Calculated properties

With mBEEF, we obtain for Fe$_{14}$GaMn (Cmmm) an average DOS within approximately ±0.4 eV of the Fermi level of 0.872 states/eV per atom, a spin polarization ratio near the Fermi energy of -50.97 % and a maximum local spin moment of 3.265 μB.

Calculations on a neutral gold-on-palladium antisite defect (AuPd) in AuInPdY (F-43m) (32 atoms/cell) with r2SCAN meta-GGA yield an average DOS within approximately ±0.4 eV of the Fermi level of 0.462 states/eV per atom.

Calculations on ScPd6PbGe (P-6) with r2SCAN+rVV10 yield an average DOS within approximately ±0.4 eV of the Fermi level of 0.302 states/eV per atom and a ΔE$_{mix}$ vs. P-62m ScPd$_6$Ge$_2$ and P-62m ScPd$_6$Pb$_2$ of 13.94 meV per atom.

With vdW-DF3-opt1, we obtain for a neutral C interstitial in Zr2AuAg (P4mm) (32-atom cell) an average DOS within approximately ±0.4 eV of the Fermi level of 0.594 states/eV per atom.